DFT results

- SrTiPt (space group P4/nmm, #129), at the lattice parameters of SrHfPt: DFT (r2SCAN) resistivity times mean free path, ρλ (along c) 116.2 10⁻¹⁶ Ω m²
- SrSnP (space group P4/nmm, #129): DFT (r2SCAN) resistivity times mean free path, ρλ (along c) 84.94 10⁻¹⁶ Ω m²
- AgSn3 (space group P4/mmm): DFT (r2SCAN) resistivity times mean free path, ρλ (along c) 8.180 10⁻¹⁶ Ω m²
- LaZr2Ir2 (space group I4/mmm): DFT (r2SCAN) resistivity times mean free path, ρλ (along c) 21.38 10⁻¹⁶ Ω m²
- AgCuAl2 (space group R3m): DFT (r2SCAN) resistivity times mean free path, ρλ (along c) 11.36 10⁻¹⁶ Ω m²
- BaAg2PtAu (space group I4mm), on the lattice of BaMg2PtAu: DFT (r2SCAN) resistivity times mean free path, ρλ (along c) 14.13 10⁻¹⁶ Ω m²
- LaNi2P2 (space group I4/mmm, #139), under biaxial strain of +1% in the (001) plane: DFT (r2SCAN) resistivity times mean free path, ρλ (along c) 12.81 10⁻¹⁶ Ω m², energy relative to the unstrained cell 1.933 meV/atom, mean in-plane stress, positive in tension 2.095 GPa
- CaVB4 (space group P6/mmm, #191), at the lattice parameters of CaNbB4: DFT (PBEsol) resistivity times mean free path, ρλ (along c) 19.45 10⁻¹⁶ Ω m²
- TiAgAl3 (space group P3m1, #156), at the lattice parameters of TiCuAl3: DFT (r2SCAN) resistivity times mean free path, ρλ (along c) 7.393 10⁻¹⁶ Ω m²
- CuInAu2Sn2 (space group R3m, #160): DFT (r2SCAN) resistivity times mean free path, ρλ (along c) 14.17 10⁻¹⁶ Ω m²
- SrPtMg2Si (space group I4mm): DFT (r2SCAN) resistivity times mean free path, ρλ (along c) 10.56 10⁻¹⁶ Ω m²
- ScZrN (space group P-6m2): DFT (r2SCAN) resistivity times mean free path, ρλ (along c) 55.48 10⁻¹⁶ Ω m²
- Ti4AuCu (space group P4/mmm, #123), at the lattice parameters of Ti4NiCu: DFT (r2SCAN) resistivity times mean free path, ρλ (along c) 32.81 10⁻¹⁶ Ω m²
- AgInSn (space group P42/mmc, #131): DFT (PBEsol) resistivity times mean free path, ρλ (along c) 11.38 10⁻¹⁶ Ω m²
- HfZr2Al (space group P4/mmm, #123): DFT (r2SCAN) resistivity times mean free path, ρλ (along c) 16.51 10⁻¹⁶ Ω m²
- YZr2N3 (space group I4/mmm, #139): DFT (PBEsol) resistivity times mean free path, ρλ (along c) 12.78 10⁻¹⁶ Ω m²
- Ta2Ti2CN (space group P-3m1, #164): DFT (PBEsol) resistivity times mean free path, ρλ (along c) 13.38 10⁻¹⁶ Ω m²
- HfAlB4 (space group P6/mmm, #191), periodic 1/1 multilayer: DFT (PBEsol) resistivity times mean free path, ρλ (along c) 13.22 10⁻¹⁶ Ω m²
- NiRu2Al3 (space group P-3m1, #164): DFT (r2SCAN) resistivity times mean free path, ρλ (along c) 15.87 10⁻¹⁶ Ω m²
- Zn2GaAl2 (space group I4/mmm, #139): DFT (PBEsol) resistivity times mean free path, ρλ (along c) 15.49 10⁻¹⁶ Ω m²
- IrNiSb (space group P4/nmm, #129): DFT (PBEsol) resistivity times mean free path, ρλ (along c) 43.19 10⁻¹⁶ Ω m²
- Zr2Ge (space group I4/mcm, #140): DFT (r2SCAN) resistivity times mean free path, ρλ (along c) 10.63 10⁻¹⁶ Ω m²
- NbZr2CN2 (space group I4mm, #107), at the lattice parameters of HfZr2CN2: DFT (r2SCAN) resistivity times mean free path, ρλ (along c) 25.54 10⁻¹⁶ Ω m²
- Ta2W3Ni (space group R-3m): DFT (r2SCAN) resistivity times mean free path, ρλ (along c) 11.14 10⁻¹⁶ Ω m²